First-principles data

Compound  Space group  Case  Method  Remark  Energy relative to the I4/mmm structure [meV/atom]
niobium(V) oxide  #55  -  r²SCAN  -  -70.62
barium disulfide  #64  -  PBE+D3(BJ)  -  -21.47
mercury(I) iodide  #225  -  SevenNet-0 (machine-learned potential)  doubtful: it includes the strain energy of another functional's geometry  217.0
Fe2Ni  #164  -  DFT-LDA  doubtful: it includes the strain energy of another functional's geometry  67.01
hcp copper  -  -  EAM (force field)  -  -25.28
tantala  #55  -  r²SCAN  -  -63.27
HgCl  Fm-3m  -  DFT-LDA  doubtful: it includes the strain energy of another functional's geometry  328.1
copper(II) oxide  #186  -  MACE-MPA-0 (machine-learned potential)  doubtful: it includes the strain energy of another functional's geometry  -9.59
vanadium dioxide  #141  -  MS2  doubtful: it includes the strain energy of another functional's geometry  13.82
fcc calcium  -  -  PBE+D3  doubtful: it includes the strain energy of another functional's geometry  -6.08
NaAgO  #216  -  AM05  doubtful: it includes the strain energy of another functional's geometry  325.5
BaC2  R-3m  -  r²SCAN  -  68.90
bcc palladium  -  -  EAM (force field)  -  0.00
strontium peroxide  #141  -  MACE-MPA-0 (machine-learned potential)  -  686.2
Nb2S5  #65  -  PET-MAD-S 1.6 (machine-learned potential)  -  -164.9
RbAgO  I4/mmm  started as I-4m2  PET-MAD-S 1.6 (machine-learned potential)  -  -1.12
calcium acetylide  #2  initial symmetry P-1, configuration 2  WC  doubtful: it includes the strain energy of another functional's geometry  9.21
CuF  P63mc  -  SevenNet-l3i5 (machine-learned potential)  -  -37.85
SiO2  P6222  -  PBE+D3  doubtful: it includes the strain energy of another functional's geometry  -23.59
mercury(I) bromide  #186  -  PET-OMAD-S (machine-learned potential)  doubtful: it includes the strain energy of another functional's geometry  321.2
RbCuO  I4/mmm  started as I4/m  GGA-PBEsol  -  0.00
hydrogen  #64  -  DFT-LDA  doubtful: it includes the strain energy of another functional's geometry  -2.39
HgF  P63mc  -  DFT-LDA  doubtful: it includes the strain energy of another functional's geometry  299.1
barium peroxide  #225  -  DFT-LDA  doubtful: it includes the strain energy of another functional's geometry  911.2